Computed values

Mg7In5 (C2/m) was studied in DFT-r2SCAN, where its L* equals 95, its redness (a*) equals 0.00, its CIELAB yellow-blue coordinate b* equals 0.00 and its CIELAB chroma C* equals 0.00.

BaNiAs2 (Cmcm) was studied in DFT-r2SCAN, where its L* equals 71, its redness (a*) equals 3, its CIELAB yellow-blue coordinate b* equals 6 and its CIELAB chroma C* equals 7.

Within DFT-r2SCAN, orthorhombic intermetallic Sc3Ag2Sn (Cmmm) is found to have a L* of 73, a redness (a*) of -2, a CIELAB yellow-blue coordinate b* of 5 and a CIELAB chroma C* of 5.

bcc zirconium was studied in DFT-r2SCAN, where its L* equals 74, its redness (a*) equals 9, its CIELAB yellow-blue coordinate b* equals 4 and its CIELAB chroma C* equals 10.